Computed values

We ran HSE06 on IrSc6Te2 (P31m) and found that its electronic density of states near the Fermi level (within about 0.4 eV) is 0.748 states/eV per atom. When a neutral Ge-on-Sn antisite in SnSi5C4Ge2 (Pmm2) (48-atom cell) is calculated with rMS-RPBEl, the electronic density of states near the Fermi level (within about 0.4 eV) is 0.115 states/eV per atom. When O-site Cl in ReYbBa2O6 (Fm-3m) (1 in 24) is calculated with HSE06 (remark: doubtful: the run may have ended in a false, metastable or unconverged electronic or spin state), the electronic density of states near the Fermi level (within about 0.4 eV) is 0.403 states/eV per atom. We ran r²SCAN on In2Pd5Ge (Pbam) and found that its electronic density of states near the Fermi level (within about 0.4 eV) is 0.342 states/eV per atom. When Mo-site Nb in strontium iron molybdenum oxide (I4/m) (1 in 4) is calculated with GGA-PBEsol, the electronic density of states near the Fermi level (within about 0.4 eV) is 0.203 states/eV per atom, the spin polarization near the Fermi level is -72.68 %, the total spin magnetic moment of the cell is 17 μB and the highest spin moment of any atom is 3.662 μB. We ran r²SCAN on a neutral Mg vacancy (site 4 of 7) in SnNiMg14 (Amm2) (32-atom cell) and found that its electronic density of states near the Fermi level (within about 0.4 eV) is 0.377 states/eV per atom. We ran GGA-PBEsol on Ru substituting for Co (site 3 of 4) in Rh3Co4 (R3m) (25% Ru) and found that its electronic density of states near the Fermi level (within about 0.4 eV) is 1.420 states/eV per atom, its spin polarization near the Fermi level is -11.14 % and its highest spin moment of any atom is 1.700 μB. We ran BEEF-vdW on a neutral B vacancy in Pt7CaBa2B2 (C2/m) (36-atom cell) and found that its electronic density of states near the Fermi level (within about 0.4 eV) is 0.314 states/eV per atom. When Pd-site Li (4-fold site) in Ga2Pd7Sc (I4/mmm) (7.14% Li) is calculated with MGGAC, the electronic density of states near the Fermi level (within about 0.4 eV) is 0.255 states/eV per atom. When neutral interstitial O in Nb2PdS2Se4 (C2/m) (27-atom cell) is calculated with GGA-PBEsol, the electronic density of states near the Fermi level (within about 0.4 eV) is 0.206 states/eV per atom. We ran AM05 on N-site P (site 2 of 5) in Ti3Hf4C2N5 (R3m) (20% P) and found that its electronic density of states near the Fermi level (within about 0.4 eV) is 0.333 states/eV per atom. We ran WC on Hf substituting for Ti in TiMnCu4Ga2 (P4/mmm) (1 in 4) and found that its electronic density of states near the Fermi level (within about 0.4 eV) is 0.363 states/eV per atom, its spin polarization near the Fermi level is 7.30 %, its total spin magnetic moment of the cell is 15.43 μB and its highest spin moment of any atom is 3.730 μB. We ran GGA-PBEsol on a neutral Cu-on-Ca antisite in NiCu3Ca2As4 (P-4m2) (30-atom cell) and found that its electronic density of states near the Fermi level (within about 0.4 eV) is 0.388 states/eV per atom. When Ta3Si (P1) is calculated with r2SCAN+D3(BJ)-ATM, the electronic density of states near the Fermi level (within about 0.4 eV) is 0.604 states/eV per atom. We ran HSE06 on In-site Cd in InPdPtLa (R3m) (1 in 8) and found that its electronic density of states near the Fermi level (within about 0.4 eV) is 0.412 states/eV per atom. We ran HSE06 on Au3AgSb4Te4 (Cm) (remark: doubtful: it relaxed to a cell whose proportions differ from the given one's by over 8%) and found that its electronic density of states near the Fermi level (within about 0.4 eV) is 0.185 states/eV per atom and its energy relative to the composition-weighted average of AgSbTe and AuSbTe in their C2/m forms is 6.802 meV atom⁻¹. When Ti-site Nb in TiHf3As4 (P3m1) (1 in 4) is calculated with GGA-PBEsol, the electronic density of states near the Fermi level (within about 0.4 eV) is 0.359 states/eV per atom. We ran r²SCAN on a neutral native Ge interstitial in Sn2Si5C6Ge (P1) (28-atom cell) and found that its electronic density of states near the Fermi level (within about 0.4 eV) is 0.123 states/eV per atom. When a neutral Ni vacancy (next to 3 Co, 4 Fe, 3 Ni and 2 Pt) in Ni4Pt3Co2Fe3 (Pm) (24-atom cell) is calculated with GGA-PBEsol, the electronic density of states near the Fermi level (within about 0.4 eV) is 0.907 states/eV per atom, the spin polarization near the Fermi level is -43.84 %, the total spin magnetic moment of the cell is 30.52 μB and the highest spin moment of any atom is 2.927 μB. We ran r²SCAN on Rh5LuLaB4 (Fmm2) and found that its electronic density of states near the Fermi level (within about 0.4 eV) is 0.310 states/eV per atom and its energy relative to the composition-weighted average of La2Rh5B4 and Lu2Rh5B4 in their Fmmm forms is 17.74 meV atom⁻¹. When Zn2Ni3Hf (P-3m1) is calculated with GGA-PBEsol, the electronic density of states near the Fermi level (within about 0.4 eV) is 0.592 states/eV per atom. When In3Au12Cr (P4/mmm) is calculated with SOGGA, the electronic density of states near the Fermi level (within about 0.4 eV) is 0.385 states/eV per atom, the spin polarization near the Fermi level is 0.78 % and the highest spin moment of any atom is 3.641 μB. We ran LDA on SnPd7 (Fm-3m) and found that its electronic density of states near the Fermi level (within about 0.4 eV) is 1.152 states/eV per atom. When Y2ZnSi (C2/m) is calculated with vdW-DF3-opt1, the electronic density of states near the Fermi level (within about 0.4 eV) is 0.516 states/eV per atom. We ran HSE06 on Re substituting for Ti in AlB2-type TiB2 (P6/mmm) (1 in 8) and found that its electronic density of states near the Fermi level (within about 0.4 eV) is 0.198 states/eV per atom. We ran r²SCAN on HfCo2Si2 (I4/mmm) and found that its electronic density of states near the Fermi level (within about 0.4 eV) is 0.475 states/eV per atom. We ran r²SCAN on RuCoYGe2 (I-4m2) and found that its electronic density of states near the Fermi level (within about 0.4 eV) is 0.441 states/eV per atom. When Zn substituting for Co (site 5 of 5) in Co5Ag3 (P3m1) (20% Zn) is calculated with rMS-RPBEl, the electronic density of states near the Fermi level (within about 0.4 eV) is 0.726 states/eV per atom, the spin polarization near the Fermi level is -59.57 %, the total spin magnetic moment of the cell is 7.277 μB and the highest spin moment of any atom is 1.908 μB. When Te-site Br (site 3 of 3) in GaAu2Te3 (Cc) (1 in 18) is calculated with r²SCAN, the electronic density of states near the Fermi level (within about 0.4 eV) is 0.349 states/eV per atom. When Ge-site Pd in A15 Cr3Ge (25% Pd) is calculated with WC, the electronic density of states near the Fermi level (within about 0.4 eV) is 0.837 states/eV per atom. We ran GGA-PBEsol on Si-site Ga in GeSiCSn (Pmc2_1) (1 in 8) and found that its electronic density of states near the Fermi level (within about 0.4 eV) is 0.095 states/eV per atom. When a neutral Ir-on-Cu antisite in Cu3IrMg2 (R-3m) (24-atom cell) is calculated with GGA-PBEsol, the electronic density of states near the Fermi level (within about 0.4 eV) is 0.487 states/eV per atom.